DFT results

TASK predicts that V_Si near the SiO₂/Si₀.₇₅Ge₀.₂₅(001) interface (Si₀.₇₅Ge₀.₂₅ pseudomorphic to Si) (5.0 Å into the Si0.75Ge0.25 from interface 1, at a site bonded to 1 Ge + 3 Si) (remark: one site in one model; a nearby site is lower; a lower state of another sort isn't counted; not converged with the cell's size; the same calculation in HSE06 missed its lab check) has a transition level above valence band of Si0.75Ge0.25 (0/-1) of 0.07 eV.